Computed values

According to LAK on r²SCAN geometries, an In atom (neighbours O at 2.09, 2.14, 2.20, 2.24, 2.27 and 2.58 Å; nearest metal Ga at 3.14 Å; 4.97 Å from the defect) at an O vacancy holding one H (charge 0; as H on metal; the missing O was bonded to 1 In, 1 Ga and 1 Zn; nearest metals Ga at 2.0 Å, In at 2.0 Å, Zn at 2.1 Å, Zn at 2.8 Å and Ga at 3.0 Å) in amorphous InGaZnO4 quenched at 3 K/ps (remark: a learned potential made the glass; it may ionize in a larger cell; this form is never the stable one in HSE06) has a Ns↑ − Ns↓ in the atom's PAW sphere of 0.004 electrons, an on-site p spin magnetisation within the PAW radius of 0.000 electrons and an atomic d spin population ρd within the PAW radius of 0.000 electrons.